Crystal	Symmetry	System	Functional	Remark	Calculated band gap [eV]
GaAl<sub>5</sub>P<sub>5</sub>As	P3m1	-	sX-LDA	-	1.61
ZrPtNi3Pd	Cm	Cm order with 33% unlike pairs	PBEsol	-	0.00
ordered HfSSe<sub>0.5</sub>Te<sub>0.5</sub>	Pm	-	HSE06	-	0.52
Ni<sub>2</sub>BiSbO<sub>8</sub>	Imm2	-	HSE06	doubtful	1.91